Relaxed structures from a DFT study of these cases:
- a 2-atom W cluster on bare monoclinic WO3(001)
- a single W adatom on bare monoclinic WO3(001)
- a 3-atom W cluster on bare monoclinic WO3(001)
- a 4-atom W cluster on bare monoclinic WO3(001)
- a 5-atom W cluster on bare monoclinic WO3(001)
- a 6-atom W cluster on bare monoclinic WO3(001)

They can include metastable forms and reference structures, such as a clean host or a free molecule. Learned potentials proposed many of the starting structures, and made any amorphous part.

A slab (O96W35, net moment 0.5 μB), relaxed in PBEsol with the first 64 atoms held:
131
Lattice="10.4162 0 0 -0.0416 10.4161 0 0 0 34.3" pbc="T T F"
O 4.424 1.112 2
O 9.318 1.441 2.007
O 9.612 6.32 2
O 4.089 6.649 2.007
W 4.149 1.048 3.661
W 9.276 1.123 3.662
O 8.126 4.812 3.746
O 2.88 4.854 3.699
W 4.048 6.331 3.662
W 9.336 6.256 3.661
O 2.897 10.02 3.746
O 8.067 10.062 3.699
O 2.665 2.281 3.782
O 5.56 5.126 3.781
O 7.852 7.489 3.782
O 0.332 10.335 3.781
O 7.857 2.3 4.171
O 0.109 2.528 4.24
O 5.28 2.56 4.194
O 0.368 5.108 4.168
O 2.628 7.508 4.171
O 5.297 7.736 4.24
O 0.051 7.768 4.194
O 5.555 10.316 4.168
W 1.564 3.659 4.407
W 6.673 3.763 4.408
W 6.751 8.867 4.407
W 1.444 8.971 4.408
O 9.296 0.739 5.964
O 3.805 1.02 5.976
O 4.067 5.947 5.964
O 8.992 6.228 5.976
O 1.916 3.687 6.095
O 6.723 4.072 6.104
O 7.103 8.895 6.095
O 1.494 9.28 6.104
W 4.214 0.994 7.665
W 9.344 1.102 7.664
O 0.459 2.131 7.727
O 5.624 2.179 7.666
O 8.207 2.538 7.728
O 0.05 4.708 7.725
W 9.402 6.202 7.665
W 4.115 6.31 7.664
O 5.646 7.339 7.727
O 0.395 7.387 7.666
O 2.978 7.746 7.728
O 5.237 9.916 7.725
O 3.039 2.491 8.233
O 5.211 4.751 8.222
O 2.626 5.152 8.223
O 8.226 7.699 8.233
O -0.018 9.959 8.222
O 7.813 10.36 8.223
W 1.601 3.622 8.293
W 6.707 3.694 8.293
O 7.883 5.107 8.284
W 6.788 8.83 8.293
W 1.478 8.902 8.293
O 2.654 10.315 8.284
O 4.554 1.029 9.857
O 9.432 1.367 9.868
O 9.741 6.237 9.857
O 4.203 6.575 9.868
O 6.724 3.284 9.996
O 1.19 3.591 10.022
O 1.493 8.531 10.017
O 6.391 8.803 10.012
W 4.229 1.028 11.559
W 9.377 0.991 11.561
O 2.724 2.16 11.584
O 2.994 4.745 11.559
O 8.272 4.73 11.648
W 4.183 6.186 11.557
W 9.403 6.252 11.578
O 7.927 7.386 11.588
O 3.032 9.934 11.615
O 8.184 9.963 11.582
O 5.669 5.053 11.661
O 0.409 10.272 11.851
O 7.949 2.131 12.058
O 5.314 2.461 12.146
W 1.548 3.589 12.052
O 0.434 5.069 12.129
O 2.753 7.332 12.108
O 0.119 2.417 12.166
W 6.832 3.631 12.19
O 5.34 7.593 12.218
O 0.124 7.678 12.156
W 1.626 8.832 12.213
W 6.756 8.793 12.156
O 5.595 10.268 12.155
O 3.606 0.978 13.675
O 4.143 5.56 13.677
O 8.887 6.201 13.695
O 9.135 0.711 13.821
O 1.899 3.498 13.878
O 6.914 3.899 13.927
O 7.196 8.786 13.88
O 1.862 9.097 13.973
O 10.303 4.442 15.192
O 5.551 7.245 15.218
O 0.611 7.416 15.159
W 4.046 0.964 15.335
W 8.886 5.757 15.397
W 4.202 5.939 15.353
O 5.376 10.051 15.362
W 9.247 0.791 15.527
O 5.401 2.193 15.535
O 0.229 1.925 15.844
W 1.421 3.384 15.765
O 2.56 5.126 15.862
O 3.245 7.507 15.905
O 0.137 9.811 15.88
W 6.424 8.668 16.002
O 7.956 1.966 16.078
O 2.883 2.292 16.095
W 1.807 8.657 16.127
O 5.246 4.725 16.235
O 7.777 7.178 16.292
W 9.497 8.144 16.29
O 8.14 9.712 16.329
O 2.955 10.169 16.25
W 6.581 3.302 16.477
O 7.899 4.61 16.51
W 0.771 5.974 16.578
O 1.028 4.132 17.403
O 5.857 8.658 17.609
O 1.769 8.852 18.033
O 6.318 2.957 18.115
W 0.347 7.641 18.256

A slab (O96W35, net moment 0.4 μB), relaxed in rev-vdW-DF2 with the first 64 atoms held:
131
Lattice="10.4162 0 0 -0.0416 10.4161 0 0 0 34.3" pbc="T T F"
O 4.424 1.112 2
O 9.318 1.441 2.007
O 9.612 6.32 2
O 4.089 6.649 2.007
W 4.149 1.048 3.661
W 9.276 1.123 3.662
O 8.126 4.812 3.746
O 2.88 4.854 3.699
W 4.048 6.331 3.662
W 9.336 6.256 3.661
O 2.897 10.02 3.746
O 8.067 10.062 3.699
O 2.665 2.281 3.782
O 5.56 5.126 3.781
O 7.852 7.489 3.782
O 0.332 10.335 3.781
O 7.857 2.3 4.171
O 0.109 2.528 4.24
O 5.28 2.56 4.194
O 0.368 5.108 4.168
O 2.628 7.508 4.171
O 5.297 7.736 4.24
O 0.051 7.768 4.194
O 5.555 10.316 4.168
W 1.564 3.659 4.407
W 6.673 3.763 4.408
W 6.751 8.867 4.407
W 1.444 8.971 4.408
O 9.296 0.739 5.964
O 3.805 1.02 5.976
O 4.067 5.947 5.964
O 8.992 6.228 5.976
O 1.916 3.687 6.095
O 6.723 4.072 6.104
O 7.103 8.895 6.095
O 1.494 9.28 6.104
W 4.214 0.994 7.665
W 9.344 1.102 7.664
O 0.459 2.131 7.727
O 5.624 2.179 7.666
O 8.207 2.538 7.728
O 0.05 4.708 7.725
W 9.402 6.202 7.665
W 4.115 6.31 7.664
O 5.646 7.339 7.727
O 0.395 7.387 7.666
O 2.978 7.746 7.728
O 5.237 9.916 7.725
O 3.039 2.491 8.233
O 5.211 4.751 8.222
O 2.626 5.152 8.223
O 8.226 7.699 8.233
O -0.018 9.959 8.222
O 7.813 10.36 8.223
W 1.601 3.622 8.293
W 6.707 3.694 8.293
O 7.883 5.107 8.284
W 6.788 8.83 8.293
W 1.478 8.902 8.293
O 2.654 10.315 8.284
O 4.554 1.029 9.857
O 9.432 1.367 9.868
O 9.741 6.237 9.857
O 4.203 6.575 9.868
O 6.726 3.26 9.999
O 1.157 3.589 10.021
O 1.495 8.503 10.017
O 6.36 8.801 10.012
O 3.028 4.684 11.521
O 8.219 9.902 11.546
W 4.215 1.028 11.563
W 9.383 0.957 11.561
O 2.674 2.102 11.559
W 4.188 6.153 11.557
W 9.392 6.252 11.583
O 7.875 7.324 11.567
O 3.08 9.87 11.625
O 8.324 4.669 11.661
O 5.716 5.072 11.655
O 0.455 10.292 11.834
O 7.911 2.063 12.088
W 1.533 3.581 12.063
O 2.713 7.261 12.143
O 0.078 2.437 12.203
O 5.271 2.487 12.167
W 6.847 3.607 12.206
O 0.476 5.097 12.159
O 0.079 7.705 12.172
W 1.64 8.805 12.233
W 6.741 8.784 12.165
O 5.63 10.296 12.184
O 5.297 7.607 12.251
O 3.557 0.958 13.689
O 4.142 5.469 13.683
O 8.87 6.202 13.726
O 9.143 0.606 13.819
O 1.947 3.473 13.881
O 6.934 3.903 13.945
O 7.236 8.759 13.875
O 1.856 9.089 13.994
O 10.32 4.418 15.189
O 5.596 7.19 15.164
O 0.617 7.386 15.222
W 4.059 0.94 15.337
O 5.384 10.014 15.319
W 8.893 5.728 15.427
W 4.216 5.905 15.353
W 9.259 0.741 15.528
O 5.425 2.182 15.476
O 0.257 1.883 15.783
W 1.441 3.354 15.775
O 2.565 5.116 15.898
O 3.286 7.498 15.888
W 6.41 8.623 16.01
O 0.145 9.78 15.966
O 7.974 1.935 16.064
O 2.917 2.281 16.136
W 1.833 8.626 16.183
O 5.251 4.703 16.281
O 2.982 10.152 16.299
O 7.769 7.144 16.365
W 9.496 8.107 16.372
O 8.123 9.68 16.366
W 6.585 3.262 16.491
O 7.915 4.57 16.558
W 0.779 5.938 16.66
O 1.025 4.062 17.434
O 5.762 8.608 17.592
O 6.302 2.859 18.12
O 1.814 8.795 18.096
W 0.361 7.601 18.349

A slab (O96W35, net moment 0.5 μB), relaxed in r2SCAN+rVV10 with the first 64 atoms held:
131
Lattice="10.4162 0 0 -0.0416 10.4161 0 0 0 34.3" pbc="T T F"
O 4.424 1.112 2
O 9.318 1.441 2.007
O 9.612 6.32 2
O 4.089 6.649 2.007
W 4.149 1.048 3.661
W 9.276 1.123 3.662
O 8.126 4.812 3.746
O 2.88 4.854 3.699
W 4.048 6.331 3.662
W 9.336 6.256 3.661
O 2.897 10.02 3.746
O 8.067 10.062 3.699
O 2.665 2.281 3.782
O 5.56 5.126 3.781
O 7.852 7.489 3.782
O 0.332 10.335 3.781
O 7.857 2.3 4.171
O 0.109 2.528 4.24
O 5.28 2.56 4.194
O 0.368 5.108 4.168
O 2.628 7.508 4.171
O 5.297 7.736 4.24
O 0.051 7.768 4.194
O 5.555 10.316 4.168
W 1.564 3.659 4.407
W 6.673 3.763 4.408
W 6.751 8.867 4.407
W 1.444 8.971 4.408
O 9.296 0.739 5.964
O 3.805 1.02 5.976
O 4.067 5.947 5.964
O 8.992 6.228 5.976
O 1.916 3.687 6.095
O 6.723 4.072 6.104
O 7.103 8.895 6.095
O 1.494 9.28 6.104
W 4.214 0.994 7.665
W 9.344 1.102 7.664
O 0.459 2.131 7.727
O 5.624 2.179 7.666
O 8.207 2.538 7.728
O 0.05 4.708 7.725
W 9.402 6.202 7.665
W 4.115 6.31 7.664
O 5.646 7.339 7.727
O 0.395 7.387 7.666
O 2.978 7.746 7.728
O 5.237 9.916 7.725
O 3.039 2.491 8.233
O 5.211 4.751 8.222
O 2.626 5.152 8.223
O 8.226 7.699 8.233
O -0.018 9.959 8.222
O 7.813 10.36 8.223
W 1.601 3.622 8.293
W 6.707 3.694 8.293
O 7.883 5.107 8.284
W 6.788 8.83 8.293
W 1.478 8.902 8.293
O 2.654 10.315 8.284
O 4.554 1.029 9.857
O 9.432 1.367 9.868
O 9.741 6.237 9.857
O 4.203 6.575 9.868
O 6.755 3.26 10.005
O 1.299 3.553 10.033
O 1.552 8.509 10.017
O 6.369 8.817 10.021
W 4.172 1.023 11.541
W 9.409 1.085 11.576
O 7.841 5.077 11.611
W 9.315 6.224 11.591
W 4.182 6.278 11.589
O 8.231 7.805 11.606
O 2.601 10.376 11.58
O 7.829 0.001 11.669
O 5.271 4.718 11.651
O -0.009 9.962 11.684
O 3.096 2.552 11.758
O 2.668 5.158 11.762
O 0.087 4.715 12.013
O 0.466 7.386 12.049
W 1.533 8.832 11.996
W 6.737 8.892 11.958
O 5.677 2.062 12.057
O 8.303 2.548 12.121
W 6.725 3.586 12.08
W 1.567 3.66 12.147
O 5.707 7.328 12.09
O 3.089 7.765 12.08
O 5.154 9.925 12.062
O 0.488 2.103 12.155
O 9.183 6.315 13.478
O 4.261 5.986 13.767
O 9.273 0.631 13.899
O 3.968 1.055 13.919
O 6.534 3.682 13.889
O 6.937 9.075 13.861
O 1.598 9.297 13.852
O 1.81 3.677 13.981
O 7.214 6.885 15.09
O 8.382 4.483 15.214
O 10.16 8.07 15.158
W 9.088 6.307 15.332
O 2.659 7.445 15.391
W 4.166 6.2 15.482
W 4.195 1.021 15.618
W 9.364 0.992 15.582
O 0.2 2.294 15.643
O 0.386 5.262 15.573
W 6.722 8.593 15.607
W 1.55 8.865 15.633
W 6.856 3.691 15.851
O 5.611 5.061 15.939
O 5.473 10.169 15.889
O 5.424 2.4 16.008
W 1.602 3.642 15.963
O 7.963 2.044 16.055
O 2.837 2.265 16.217
O 2.99 4.969 16.185
O 5.125 7.679 16.188
O 2.824 10.06 16.198
O 8.047 9.845 16.332
O 0.061 10.126 16.498
W 9.291 8.362 16.953
O 0.81 7.777 17.344
W 0.191 5.94 17.427
O 0.929 4.018 17.63
O 7.472 4.274 17.601
O 7.642 7.798 17.821
W 8.242 5.974 17.939

A slab (O96W35, net moment 0.1 μB), relaxed in PBEsol with the first 64 atoms held:
131
Lattice="10.4162 0 0 -0.0416 10.4161 0 0 0 34.3" pbc="T T F"
O 4.424 1.112 2
O 9.318 1.441 2.007
O 9.612 6.32 2
O 4.089 6.649 2.007
W 4.149 1.048 3.661
W 9.276 1.123 3.662
O 8.126 4.812 3.746
O 2.88 4.854 3.699
W 4.048 6.331 3.662
W 9.336 6.256 3.661
O 2.897 10.02 3.746
O 8.067 10.062 3.699
O 2.665 2.281 3.782
O 5.56 5.126 3.781
O 7.852 7.489 3.782
O 0.332 10.335 3.781
O 7.857 2.3 4.171
O 0.109 2.528 4.24
O 5.28 2.56 4.194
O 0.368 5.108 4.168
O 2.628 7.508 4.171
O 5.297 7.736 4.24
O 0.051 7.768 4.194
O 5.555 10.316 4.168
W 1.564 3.659 4.407
W 6.673 3.763 4.408
W 6.751 8.867 4.407
W 1.444 8.971 4.408
O 9.296 0.739 5.964
O 3.805 1.02 5.976
O 4.067 5.947 5.964
O 8.992 6.228 5.976
O 1.916 3.687 6.095
O 6.723 4.072 6.104
O 7.103 8.895 6.095
O 1.494 9.28 6.104
W 4.214 0.994 7.665
W 9.344 1.102 7.664
O 0.459 2.131 7.727
O 5.624 2.179 7.666
O 8.207 2.538 7.728
O 0.05 4.708 7.725
W 9.402 6.202 7.665
W 4.115 6.31 7.664
O 5.646 7.339 7.727
O 0.395 7.387 7.666
O 2.978 7.746 7.728
O 5.237 9.916 7.725
O 3.039 2.491 8.233
O 5.211 4.751 8.222
O 2.626 5.152 8.223
O 8.226 7.699 8.233
O -0.018 9.959 8.222
O 7.813 10.36 8.223
W 1.601 3.622 8.293
W 6.707 3.694 8.293
O 7.883 5.107 8.284
W 6.788 8.83 8.293
W 1.478 8.902 8.293
O 2.654 10.315 8.284
O 4.554 1.029 9.857
O 9.432 1.367 9.868
O 9.741 6.237 9.857
O 4.203 6.575 9.868
O 6.754 3.297 10.026
O 1.328 3.559 10.049
O 1.543 8.539 10.034
O 6.41 8.824 10.038
W 4.216 1.023 11.558
W 9.407 1.107 11.587
W 9.378 6.227 11.608
W 4.18 6.298 11.607
O 8.249 7.799 11.635
O 2.616 10.396 11.622
O 5.282 4.74 11.706
O 7.869 5.084 11.666
O 0.01 9.971 11.714
O 7.816 10.414 11.72
O 3.118 2.556 11.805
O 2.682 5.161 11.793
O 0.106 4.732 12.022
W 1.54 8.868 11.991
W 6.769 8.878 11.973
O 0.501 2.112 12.144
O 5.694 2.076 12.051
O 8.323 2.551 12.101
W 1.596 3.648 12.149
W 6.742 3.617 12.066
O 5.706 7.339 12.087
O 0.477 7.393 12.061
O 3.082 7.791 12.061
O 5.176 9.934 12.066
O 9.177 6.338 13.506
O 4.233 6.064 13.772
O 9.332 0.678 13.925
O 6.594 3.606 13.916
O 6.93 9.041 13.894
O 1.605 9.305 13.881
O 4.021 1.059 13.967
O 1.781 3.675 14.011
O 7.199 6.873 15.137
O 10.206 8.046 15.196
O 8.404 4.508 15.271
W 9.055 6.303 15.344
O 2.689 7.481 15.437
W 4.201 6.207 15.508
W 9.408 0.989 15.623
O 0.395 5.306 15.609
W 1.563 8.868 15.649
W 4.198 1.012 15.675
O 0.218 2.316 15.73
W 6.73 8.604 15.652
W 6.854 3.642 15.83
O 5.605 5.027 15.871
O 5.504 10.14 15.917
W 1.614 3.682 15.972
O 7.988 2.028 16.065
O 5.442 2.363 16.123
O 2.851 2.302 16.203
O 2.993 5.005 16.217
O 2.844 10.075 16.243
O 5.145 7.661 16.255
O 8.112 9.813 16.336
O 0.11 10.105 16.533
W 9.347 8.332 16.981
O 0.845 7.752 17.394
W 0.224 5.915 17.473
O 7.471 4.327 17.591
O 0.934 4.039 17.686
O 7.683 7.809 17.847
W 8.263 5.973 17.978

A slab (O96W35, net moment 0.4 μB), relaxed in rev-vdW-DF2 with the first 64 atoms held:
131
Lattice="10.4162 0 0 -0.0416 10.4161 0 0 0 34.3" pbc="T T F"
O 4.424 1.112 2
O 9.318 1.441 2.007
O 9.612 6.32 2
O 4.089 6.649 2.007
W 4.149 1.048 3.661
W 9.276 1.123 3.662
O 8.126 4.812 3.746
O 2.88 4.854 3.699
W 4.048 6.331 3.662
W 9.336 6.256 3.661
O 2.897 10.02 3.746
O 8.067 10.062 3.699
O 2.665 2.281 3.782
O 5.56 5.126 3.781
O 7.852 7.489 3.782
O 0.332 10.335 3.781
O 7.857 2.3 4.171
O 0.109 2.528 4.24
O 5.28 2.56 4.194
O 0.368 5.108 4.168
O 2.628 7.508 4.171
O 5.297 7.736 4.24
O 0.051 7.768 4.194
O 5.555 10.316 4.168
W 1.564 3.659 4.407
W 6.673 3.763 4.408
W 6.751 8.867 4.407
W 1.444 8.971 4.408
O 9.296 0.739 5.964
O 3.805 1.02 5.976
O 4.067 5.947 5.964
O 8.992 6.228 5.976
O 1.916 3.687 6.095
O 6.723 4.072 6.104
O 7.103 8.895 6.095
O 1.494 9.28 6.104
W 4.214 0.994 7.665
W 9.344 1.102 7.664
O 0.459 2.131 7.727
O 5.624 2.179 7.666
O 8.207 2.538 7.728
O 0.05 4.708 7.725
W 9.402 6.202 7.665
W 4.115 6.31 7.664
O 5.646 7.339 7.727
O 0.395 7.387 7.666
O 2.978 7.746 7.728
O 5.237 9.916 7.725
O 3.039 2.491 8.233
O 5.211 4.751 8.222
O 2.626 5.152 8.223
O 8.226 7.699 8.233
O -0.018 9.959 8.222
O 7.813 10.36 8.223
W 1.601 3.622 8.293
W 6.707 3.694 8.293
O 7.883 5.107 8.284
W 6.788 8.83 8.293
W 1.478 8.902 8.293
O 2.654 10.315 8.284
O 4.554 1.029 9.857
O 9.432 1.367 9.868
O 9.741 6.237 9.857
O 4.203 6.575 9.868
O 6.755 3.271 10.027
O 1.546 8.507 10.037
O 6.37 8.815 10.037
O 1.302 3.552 10.051
O 2.613 0.003 11.597
W 4.189 1.025 11.559
W 9.401 1.098 11.592
W 9.344 6.229 11.611
W 4.176 6.285 11.61
O 8.261 7.831 11.62
O 7.807 0.029 11.695
O 5.24 4.702 11.692
O 7.821 5.109 11.651
O -0.034 9.932 11.702
O 3.131 2.587 11.792
O 2.635 5.194 11.783
O 0.057 4.697 12.047
W 1.531 8.854 11.997
W 6.745 8.887 11.975
O 5.708 2.039 12.079
O 8.34 2.576 12.135
W 6.729 3.6 12.094
O 5.724 7.307 12.113
O 0.492 7.361 12.091
O 3.104 7.813 12.097
O 5.125 9.907 12.092
O 0.517 2.074 12.171
W 1.575 3.655 12.166
O 9.149 6.338 13.521
O 4.221 6.003 13.799
O 9.283 0.626 13.932
O 6.559 3.638 13.939
O 6.951 9.064 13.896
O 1.582 9.352 13.887
O 3.959 1.079 13.979
O 1.802 3.683 14.023
O 7.174 6.878 15.143
O 10.172 8.061 15.219
O 8.407 4.486 15.295
W 9.034 6.308 15.371
O 2.644 7.466 15.41
W 4.176 6.2 15.536
W 9.381 0.982 15.629
O 0.398 5.327 15.622
W 4.163 1.025 15.691
O 0.188 2.319 15.684
W 6.701 8.621 15.653
W 1.541 8.875 15.654
W 6.841 3.651 15.884
O 5.601 5.049 15.944
O 5.489 10.163 15.915
W 1.585 3.684 15.998
O 7.953 2.009 16.096
O 5.408 2.386 16.14
O 2.811 2.29 16.256
O 2.977 5.007 16.29
O 5.108 7.679 16.272
O 2.834 10.057 16.281
O 8.079 9.804 16.378
O 0.089 10.118 16.566
W 9.323 8.325 17.038
O 0.833 7.758 17.434
W 0.213 5.909 17.514
O 0.875 3.998 17.712
O 7.465 4.283 17.651
W 8.256 5.95 18.046
O 7.688 7.792 17.955

A slab (O96W36, net moment 4 μB), relaxed in r2SCAN+rVV10 with the first 64 atoms held:
132
Lattice="10.4162 0 0 -0.0416 10.4161 0 0 0 34.3" pbc="T T F"
O 4.424 1.112 2
O 9.318 1.441 2.007
O 9.612 6.32 2
O 4.089 6.649 2.007
W 4.149 1.048 3.661
W 9.276 1.123 3.662
O 8.126 4.812 3.746
O 2.88 4.854 3.699
W 4.048 6.331 3.662
W 9.336 6.256 3.661
O 2.897 10.02 3.746
O 8.067 10.062 3.699
O 2.665 2.281 3.782
O 5.56 5.126 3.781
O 7.852 7.489 3.782
O 0.332 10.335 3.781
O 7.857 2.3 4.171
O 0.109 2.528 4.24
O 5.28 2.56 4.194
O 0.368 5.108 4.168
O 2.628 7.508 4.171
O 5.297 7.736 4.24
O 0.051 7.768 4.194
O 5.555 10.316 4.168
W 1.564 3.659 4.407
W 6.673 3.763 4.408
W 6.751 8.867 4.407
W 1.444 8.971 4.408
O 9.296 0.739 5.964
O 3.805 1.02 5.976
O 4.067 5.947 5.964
O 8.992 6.228 5.976
O 1.916 3.687 6.095
O 6.723 4.072 6.104
O 7.103 8.895 6.095
O 1.494 9.28 6.104
W 4.214 0.994 7.665
W 9.344 1.102 7.664
O 0.459 2.131 7.727
O 5.624 2.179 7.666
O 8.207 2.538 7.728
O 0.05 4.708 7.725
W 9.402 6.202 7.665
W 4.115 6.31 7.664
O 5.646 7.339 7.727
O 0.395 7.387 7.666
O 2.978 7.746 7.728
O 5.237 9.916 7.725
O 3.039 2.491 8.233
O 5.211 4.751 8.222
O 2.626 5.152 8.223
O 8.226 7.699 8.233
O -0.018 9.959 8.222
O 7.813 10.36 8.223
W 1.601 3.622 8.293
W 6.707 3.694 8.293
O 7.883 5.107 8.284
W 6.788 8.83 8.293
W 1.478 8.902 8.293
O 2.654 10.315 8.284
O 4.554 1.029 9.857
O 9.432 1.367 9.868
O 9.741 6.237 9.857
O 4.203 6.575 9.868
O 6.755 3.272 9.996
O 1.191 3.618 10.004
O 1.502 8.46 9.988
O 6.397 8.783 10.01
O 2.714 2.179 11.502
O 8.235 9.948 11.533
W 4.197 0.997 11.565
W 9.443 0.981 11.561
O 3.055 4.742 11.61
O 5.706 5.057 11.633
W 4.234 6.204 11.563
W 9.415 6.21 11.563
O 7.916 7.313 11.633
O 3.046 9.844 11.565
O 8.311 4.689 11.693
O 0.479 10.279 11.668
O 5.314 2.467 12.143
W 1.599 3.598 12.073
O 0.473 5.083 12.1
O 0.079 7.695 12.07
W 1.606 8.78 12.136
W 6.79 8.81 12.055
O 5.629 10.282 12.112
O 7.966 2.105 12.152
O 0.16 2.428 12.197
W 6.829 3.588 12.162
O 2.728 7.298 12.158
O 5.325 7.634 12.176
O 3.503 0.936 13.499
O 9.439 0.432 13.723
O 4.353 5.733 13.774
O 7.264 8.721 13.846
O 1.958 3.639 13.899
O 6.866 3.981 13.924
O 9.147 6.239 13.867
O 1.514 9.005 13.952
O 5.331 9.826 14.849
W 4.35 0.925 15.066
O 5.973 1.933 15.23
W 9.568 0.878 15.379
O 8.613 2.491 15.45
W 4.239 6.141 15.437
O 3.065 7.566 15.439
O 0.652 1.986 15.512
W 9.332 6.224 15.581
O 0.146 4.675 15.742
W 6.796 8.855 15.686
O 3.43 2.539 15.765
W 1.623 3.622 15.801
O 5.644 7.324 15.841
O 2.739 10.352 15.784
W 7.078 3.48 15.872
W 1.587 8.697 15.946
O 2.792 5.104 16.082
O 0.442 7.244 16.105
O 8.258 7.714 16.074
O 0.085 9.874 16.13
O 7.892 0.154 16.177
O 5.334 4.713 16.34
O 8.079 5.077 16.318
W 6.285 1.335 17.188
O 5.788 9.741 17.397
W 3.891 10.245 17.388
O 1.862 3.12 17.617
O 2.296 8.887 17.617
W 3.61 2.219 17.683
O 7.414 2.844 17.894
W 5.619 3.666 17.953

A slab (O96W36, net moment 1.9 μB), relaxed in r2SCAN+rVV10 with the first 64 atoms held:
132
Lattice="10.4162 0 0 -0.0416 10.4161 0 0 0 34.3" pbc="T T F"
O 4.424 1.112 2
O 9.318 1.441 2.007
O 9.612 6.32 2
O 4.089 6.649 2.007
W 4.149 1.048 3.661
W 9.276 1.123 3.662
O 8.126 4.812 3.746
O 2.88 4.854 3.699
W 4.048 6.331 3.662
W 9.336 6.256 3.661
O 2.897 10.02 3.746
O 8.067 10.062 3.699
O 2.665 2.281 3.782
O 5.56 5.126 3.781
O 7.852 7.489 3.782
O 0.332 10.335 3.781
O 7.857 2.3 4.171
O 0.109 2.528 4.24
O 5.28 2.56 4.194
O 0.368 5.108 4.168
O 2.628 7.508 4.171
O 5.297 7.736 4.24
O 0.051 7.768 4.194
O 5.555 10.316 4.168
W 1.564 3.659 4.407
W 6.673 3.763 4.408
W 6.751 8.867 4.407
W 1.444 8.971 4.408
O 9.296 0.739 5.964
O 3.805 1.02 5.976
O 4.067 5.947 5.964
O 8.992 6.228 5.976
O 1.916 3.687 6.095
O 6.723 4.072 6.104
O 7.103 8.895 6.095
O 1.494 9.28 6.104
W 4.214 0.994 7.665
W 9.344 1.102 7.664
O 0.459 2.131 7.727
O 5.624 2.179 7.666
O 8.207 2.538 7.728
O 0.05 4.708 7.725
W 9.402 6.202 7.665
W 4.115 6.31 7.664
O 5.646 7.339 7.727
O 0.395 7.387 7.666
O 2.978 7.746 7.728
O 5.237 9.916 7.725
O 3.039 2.491 8.233
O 5.211 4.751 8.222
O 2.626 5.152 8.223
O 8.226 7.699 8.233
O -0.018 9.959 8.222
O 7.813 10.36 8.223
W 1.601 3.622 8.293
W 6.707 3.694 8.293
O 7.883 5.107 8.284
W 6.788 8.83 8.293
W 1.478 8.902 8.293
O 2.654 10.315 8.284
O 4.554 1.029 9.857
O 9.432 1.367 9.868
O 9.741 6.237 9.857
O 4.203 6.575 9.868
O 6.739 3.267 9.987
O 1.211 3.582 9.995
O 1.514 8.484 9.991
O 6.404 8.787 10
W 4.209 1.02 11.556
W 9.434 0.979 11.567
O 2.724 2.133 11.627
O 3.038 4.734 11.564
O 8.293 4.688 11.619
O 5.696 5.072 11.65
W 4.205 6.183 11.555
W 9.4 6.22 11.556
O 8.214 9.935 11.573
O 7.915 7.348 11.653
O 3.065 9.898 11.652
O 0.464 10.268 11.685
O 7.956 2.11 12.114
O 5.314 2.483 12.096
W 6.834 3.589 12.137
O 0.46 5.079 12.107
O 2.731 7.311 12.119
O 0.09 7.684 12.103
O 5.65 10.29 12.105
O 0.149 2.422 12.199
W 1.587 3.607 12.162
O 5.333 7.637 12.194
W 1.606 8.791 12.159
W 6.769 8.819 12.164
O 9.352 0.518 13.736
O 3.856 0.961 13.721
O 9.014 6.127 13.695
O 4.203 5.713 13.756
O 1.994 3.628 13.894
O 6.836 3.909 13.902
O 7.108 8.836 13.939
O 1.636 9.058 13.933
O 0.606 2.012 15.306
W 4.21 0.956 15.4
W 9.5 0.971 15.405
W 4.24 5.961 15.449
W 9.396 6.152 15.366
O 5.708 2.075 15.546
O 8.413 2.466 15.521
O 0.501 7.256 15.522
O 0.159 4.69 15.589
O 5.696 7.196 15.725
O 5.318 9.889 15.691
O 3.169 7.496 15.782
W 6.888 3.542 15.925
W 1.606 3.506 15.98
O 8.344 7.609 15.97
W 1.749 8.628 15.961
W 6.756 8.671 15.959
O 2.819 10.171 16.027
O 3.127 2.33 16.094
O 5.368 4.661 16.128
O 2.784 4.973 16.139
O 8.047 5.046 16.074
O 0.104 9.872 16.076
O 7.917 10.391 16.14
O 6.992 3.149 17.705
O 1.007 3.209 17.655
O 1.498 8.541 17.738
O 6.785 8.854 17.764
W 0.034 10.018 18.047
W 8.094 10.395 18.147
W 10.092 1.904 18.495
W 7.794 2.151 19.104
